Calculated properties

crystal & symmetry & case & functional & remark & result \\
\hline
V4W3Mn & P4/mmm & (110) surface, 10.6 Å film & SCAN+rVV10 & doubtful: it includes the strain energy of another functional's geometry & surface formation energy 3.43 J m⁻² \\
SnGe & R3m & neutral Ge vacancy (site 1 of 7), 42-atom cell & DFT (PBEsol) & - & near-Fermi-level density of states (DOS, window half-width ≈ 0.4 eV) 0.226 states/eV per atom \\
Ba2NiB2O6 & C2/m & (010) surface, 7.9 Å film & DFT (r2SCAN) & - & electron affinity 3.39 eV \\
hexagonal Hg₂U(101̄0) slab & P6/mmm & 8.8-Å-thick slab & HSEsol & doubtful: it includes the strain energy of another functional's geometry & surface formation energy 1.16 J m⁻² \\
Al2AsSb & P3m1 & (11-20) surface, 8.3 Å film & vdW-DF3-opt1 & - & theoretical smallest valence-to-conduction band gap at the same k-point 1.366 eV \\
hexagonal PbHgSr & P6₃mc & - & DFT (PBEsol) & - & cell volume per atom 29.4 A^3/atom \\
Bi₂Sb₂TeSe₅ & - & atomically thin sheet & DFT (r2SCAN) & - & mean NN distance 2.876 Å; vertical distance between the top and bottom atoms 7.203 Å; unit cell dimension a 4.138 Å; b-axis lattice constant 7.165 Å; mean interatomic distance between tellurium and its 3 nearest neighbouring atoms 3.122 Å; mean interatomic distance between selenium and its 3 nearest neighbouring atoms 2.879 Å \\
HfZr2Cu & P4/mmm & Ta substituting for Hf, 1 in 8 & rev-vdW-DF2 & - & near-Fermi-level density of states (DOS, window half-width ≈ 0.4 eV) 0.903 states/eV per atom \\
La2Rh3Zn & R-3m & - & BLYP & - & near-Fermi-level density of states (DOS, window half-width ≈ 0.4 eV) 0.468 states/eV per atom \\
rhombohedral CoAuO₂(112̄0) slab & R3̄m & 10.0-Å-thick slab & HSE12s & doubtful: it includes the strain energy of another functional's geometry & surface formation energy 0.99 J m⁻² \\
Pb4Cd2O4Br3Cl & P1 & - & r2SCAN+rVV10 & - & ρ_calc 7.335 g/cm^3; mean NN distance 2.389 Å; unit cell dimension a 6.471 Å; b-axis lattice constant 7.124 Å; lattice parameter c 7.721 Å; mean interatomic distance between chlorine and its 2 nearest neighbouring atoms 2.728 Å \\
rhombohedral CrFrSe₂(112̄0) slab & R3̄m & 5.8-Å-thick slab & HISS & doubtful: it includes the strain energy of another functional's geometry & surface formation energy 0.40 J m⁻² \\
monoclinic ScNaAs₂O₇ & C2 & neutral vacant O site (site 1 of 4), 33-atom supercell, elemental reference states & MACE-MPA-0 (machine-learned potential) & - & energy of formation 3.27 eV \\
tetragonal AlMg₃Sr₄ & P4/mmm & neutral vacant Mg site (8-fold site), 32-atom supercell, elemental reference states & DFT (PBEsol) & doubtful & energy of formation 0.60 eV \\
tetragonal ZnNi₂Mn & P4/mmm & neutral vacant Mn site, 32-atom supercell, elemental reference states & r2SCAN+rVV10 & doubtful: it includes the strain energy of another functional's geometry & energy of formation 2.63 eV \\
IrCaP & - & (100)-oriented film, film thickness ~8 Å, plane indexed on the ordered lattice, La replacing the outermost Ca atoms & MS0 & - & near-Fermi-level density of states (DOS, window half-width ≈ 0.2 eV) 0.512 states/eV per atom \\
tetragonal CuAuPd₄(101) slab & P4/mmm & 10.7-Å-thick slab & DFT (PBEsol) & - & surface formation energy 1.81 J m⁻² \\
trigonal ZrHfN(112̄0) slab & P3m1 & 11.3-Å-thick slab & DFT (PBEsol) & - & vacuum work function 3.13 eV \\
hexagonal PtRu₅(112̄0) slab & P6̄m2 & 8.1-Å-thick slab & hybrid DFT (HSE06) & doubtful: it includes the strain energy of another functional's geometry & surface formation energy 3.41 J m⁻² \\
Hf4GeSi & P4/mcc & (101) surface, 4.1 Å film & DFT (r2SCAN) & - & theoretical band gap 0.00 eV \\
tetragonal GaAuCa₂(110) slab & P4/mmm & 5.0-Å-thick slab & HISS+SOC & doubtful & near-Fermi-level density of states (DOS, window half-width ≈ 0.2 eV) 0.330 states/eV per atom \\
PbLi₂Na₂Sb₂ & - & (101̄1)-oriented film, film thickness ~8 Å, plane indexed on the ordered lattice, Cu replacing the outermost Li atoms & HSEsol & - & theoretical band gap 0.63 eV \\
orthorhombic Al₅GaSbAs₅ & Pmm2 & - & DFT (PBEsol) & - & hole effective mass (harmonic mean over directions) 0.230 mₑ \\
Ir & - & neutral native Ir interstitial, 27-atom supercell & DFT (PBEsol) & - & near-Fermi-level density of states (DOS, window half-width ≈ 0.4 eV) 0.926 states/eV per atom \\
SrAgZn2In & Imm2 & - & optPBE-vdW & - & near-Fermi-level density of states (DOS, window half-width ≈ 0.2 eV) 0.531 states/eV per atom \\
trigonal Hf₂S₃Se & P3m1 & As-for-S substitution (site 1 of 6), 16.7% As doping & r2SCAN+D3(BJ) & - & unit cell dimension a 3.632 Å; lattice parameter c 24.28 Å; doped-site bond distance d_avg, averaged over the 3 nearest neighbours 2.787 Å; per-atom volume change ΔV/V0 0.245 % \\
In2Sb2SeS & Pm & - & HSE06+D3 & - & mean interatomic distance between sulfur and its 3 nearest neighbouring atoms 2.528 Å \\
tetragonal InCuNi₂ & I4̄m2 & - & hybrid DFT (HSE06) & - & theoretical band gap 0.00 eV \\
orthorhombic NiV & Pnma & Nb-for-vanadium substitution (10-fold site), substituted fraction x = 1/16 & DFT (r2SCAN) & - & near-Fermi-level density of states (DOS, window half-width ≈ 0.4 eV) 0.959 states/eV per atom \\
orthorhombic Bi₃Pd₄SrBa₂ & C222 & - & DFT (PBEsol) & - & near-Fermi-level density of states (DOS, window half-width ≈ 0.4 eV) 0.489 states/eV per atom \\
MoZn3 & P63/mmc & - & DFT (r2SCAN) & - & theoretical band gap 0.00 eV \\
triclinic WMoNb₂S₆Se₂ & P1 & - & r2SCAN-L & doubtful: it includes the strain energy of another functional's geometry & mixing energy relative to NbMoS₃Se and NbWS₃Se in the Cm structure -1.288 meV atom⁻¹ \\